DFT results

GaCuI4 (I-4), neutral missing gallium atom (v(Ga)), 30-atom host supercell by DFT-PBE => total spin magnetic moment of the cell 1 Bohr magnetons, largest atomic spin magnetic moment 0.113 Bohr magnetons
TaAlO4 (P2/c), neutral missing tantalum atom (v(Ta)), 24-atom host supercell by DFT-PBE => total spin magnetic moment of the cell 5.002 Bohr magnetons, largest atomic spin magnetic moment 0.712 Bohr magnetons